First-principles data

| formula | space group | system | theory | remark | result |
|---|---|---|---|---|---|
| isolated neutral Ar–Br atom pair | - | lowest electronic state found, unrestricted calculation | scalar-relativistic r²SCAN | - | number of excess majority-spin electrons at a distance of 1.8 Å 1; number of excess majority-spin electrons at a distance of 2 Å 1; number of excess majority-spin electrons at a distance of 2.2 Å 1; number of excess majority-spin electrons at a distance of 2.4 Å 1; number of excess majority-spin electrons at a distance of 2.6 Å 1; number of excess majority-spin electrons at a distance of 2.8 Å 1 |
| adsorbate-free Cu(111) | - | surface Cu atom (bonded to 9 Cu, and to Mo of the adsorbate; 0.1 Å below the adsorbate-free surface's top heavy atom; one of 2 alike) beside the adsorbed product of the step MoO2Cl* → MoO2* + Cl* (earlier: MoO2Cl2 dissociates at its bond to Cl), adsorbate coverage of 1.14 per nm² | r²SCAN ΔSCF on r²SCAN+rVV10 geometries | its lab check passed, but had no case like this; the product may have lower forms | Cu 2p3/2 binding energy (referenced to the Fermi level, calibrated to one measured line) 932.99 eV; Cu 2p3/2 relative binding energy (substrate line set to zero) 0.19 eV; Cu 2p3/2 initial-state shift vs. the substrate line 0.30 eV; relaxation contribution to the Cu 2p3/2 chemical shift with respect to the substrate peak -0.11 eV |
| Ge | Fd3̄m | under (001)[100] shear, all other stress components relaxed | PBEsol | the same calculation in r2SCAN missed its lab check | theoretical shear strength at the first true-stress peak 8.45 GPa |
| gas-phase reaction Hf(NEt2)(OMe)3 → HfH(OMe)3 + EtN=CHMe | - | - | PBE0-D3(BJ) | - | size of the imaginary frequency along the reaction coordinate at the transition state 292 cm⁻¹; internuclear distance of the partially broken C-H bond in the activated complex 1.820 angstrom; internuclear distance of the partially broken Hf-N bond in the activated complex 2.338 angstrom; transition-state Hf-H bond length (bond being formed) 1.940 angstrom |
| ISF on (111) in a chemically disordered fcc Cu₀.₉₁₇Si₀.₀₈₃ alloy | - | before any segregation | RPBE on r²SCAN geometries | the same calculation in r2SCAN missed its lab check | fault energy -5.5 mJ/m² |
| cyclo[CCCH₂CH₂CCHCH₂CH₂](ads) + O(ads) → cyclo[CCCH₂CH₂CHCCH₂CH](ads) + OH(ads) on Ir(211) | - | - | rev-vdW-DF2 | the barrier may be too low, as DFT didn't follow the whole path | carbon-hydrogen distance in the activated complex (bond being broken) 1.63 angstrom; forming H-O bond distance at the TS 1.08 angstrom; transition-state imaginary-mode wavenumber with immobile slab atoms, sign dropped 441 cm⁻¹; transition-state net Bader charge of the adsorbate -0.99 e; ZPE correction to Ea,fwd -0.16 eV |
| amorphous In-Ga-Zn oxide (In:Ga:Zn = 2:2:1) | - | O atom (bonded to 1 In, 2 Ga and 1 Zn at 1.86 to 2.18 Å), defect-free, quenched sample 1 | r²SCAN with semicore states | such values missed their lab check; a learned potential made the glass | ¹⁷O NMR quadrupolar coupling parameter C_Q -3.33 MHz |
| amorphous SiO2 between Mo(110) electrodes with 1.8 more O per nm² | - | O atom (bonded to 2 Si at 1.62 to 1.72 Å and 1 Mo at 2.42 Å; 2.3 Å into the amorphous SiO2 from the electrode's outer plane) in a stack | r²SCAN ΔSCF | atoms' shifts narrowly missed their lab check; one small model of the interface; the stack has a lower, rebuilt form; the oxide's binding energies are probably too high | O 1s binding energy relative to the Fermi level, calibrated to one measured line 532.38 eV |
| gaseous Mo(O)H | - | name: hydridooxomolybdenum | ωB97M-V//ωB97X-D3(BJ) | not checked against measurements; a ground state's spin is unsure | adiabatic electron affinity (AEA) 1.19 eV; vertical detachment energy (VDE) of the anion 1.28 eV |
| delta-Pd2Al3 | P-3m1 | (11-20) top surface, current in that plane and perpendicular to [0001], single crystal with fully diffuse surfaces | r²SCAN + a Boltzmann size-effect model | not checked against measurements; its bulk resistivity comes from a calculation that missed its lab check | thin-film resistivity at 295 K and 5 nm thickness 14.8 μΩ cm; thin-film resistivity at 295 K and 10 nm thickness 10.8 μΩ cm; thin-film resistivity at 295 K and 20 nm thickness 8.38 μΩ cm |
| Si(100)-(2×1):F with F–Si–Si–F dimers | - | N atom (bonded to 2 C and Si, and to Si of the surface) of intact adsorbed SiMe3(NMe2), adsorbate coverage of 0.85 per nm² | r²SCAN+rVV10 | - | d_min(N–C) 1.49 angstrom; longest N-C bond distance 1.50 angstrom; d_N-Si 1.89 angstrom; bond length between adsorbate N and surface Si 2.00 angstrom; Δz above the uppermost heavy atom of the adsorbate-free surface 0.7 angstrom |
| amorphous In-Ga-Zn-O (In:Ga:Zn = 1:3:2) | - | O atom (bonded to 2 In and 2 Zn; 3.63 Å from the defect) at interstitial H (charge +1; as a hydroxyl; nearest metals Ga at 2.4 Å, Zn at 2.6 Å, In at 2.6 Å, Ga at 2.7 Å and Zn at 2.9 Å) | LAK on r²SCAN geometries | such values missed their lab check; a learned potential made the glass | ¹⁷O NMR quadrupolar coupling parameter C_Q -2.25 MHz |
| gas-phase ligand exchange Cu(acac)2 + SiH3N(CH3)2 → Cu(N(CH3)2)(acac) + SiH3OC(CH3)(CHC(CH3)(O)) | - | acac: acetylacetonate | ωB97X-D3(BJ) | - | reacting Cu-O bond length in reactant 1 1.92 angstrom; Mayer bond order of the reacting Cu-O bond in the first reactant 1.16; q(Cu) (Hirshfeld, reactant 1) 0.65 e; bond distance d(Si–N) (reactant 2, reacting bond) 1.72 angstrom; Mayer bond order (MBO) of the reactive Si–N bond in the second reactant 1.11; Hirshfeld partial charge on the Si atom of the second reactant 0.34 e |
| amorphous In-Ga-Zn-O (In:Ga:Zn = 1:2:1) | - | O atom (bonded to 1 In, 1 Ga and 2 Zn at 1.96 to 2.13 Å), undefected host, quenched structure no. 2 | LAK on r²SCAN geometries | such values missed their lab check; a learned potential made the glass | ¹⁷O NMR quadrupolar coupling parameter C_Q 2.05 MHz |
| a-SiOCN (11 at.% H, Si₄₀O₄₀N₁₈C₁₀H₁₄ supercell) | - | one He atom, at the limiting constriction of one cell, ringed by 9 Si, 6 N and 3 O atoms, centre 1.66 Å from the nearest atom of the unperturbed matrix, nearest contact He–H at 1.85 Å, in the transition state | r²SCAN+rVV10 | the glass is a bond-switching model | maximum guest harmonic frequency in the frozen-host approximation 410 cm⁻¹; guest harm. vib. freq. (2nd highest, glass fixed) 250 cm⁻¹ |
| surface reaction CH₂CHCH* + O* ⟶ CHCHCH* + OH* on the Co(0001) slab | - | - | rev-vdW-DF2 | not checked against measurements | ΔE_rxn (species adsorbed separately) 0.21 eV |